DFT results

surface formed when 3.1 O atoms per nm² are added to clean Ge(100) with p(2×2) dimer buckling, recoil ejection of Ge from the surface, kick along the outward normal to the Ge atom, which has 1 Ge-Ge and 3 Ge-O bonds to the surface and is outermost, 1.28 nm² cell at 0 K; DFT-r2SCAN (remark: Bader's method divides the host's own bonds unreliably); net atomic charge from Bader analysis of the Ge atom about to be kicked: 1.26 e; mean Bader charge on the bonded Ge neighbors before the kick: 1.00 e